DFT results

[r2SCAN+D3(BJ)] InGa₃AlSb₅ in No. 160: theoretical band gap = 0.19 eV
[AM05] Au₃AgZn₄ in No. 166: theoretical band gap = 0.00 eV
[HSE] WRuAl₂ in No. 139: theoretical band gap = 0.00 eV
[HSE] Ba₂AuCu in No. 160, uniaxially strained by +2.4% along [1-100], zero transverse strain: theoretical band gap = 0.00 eV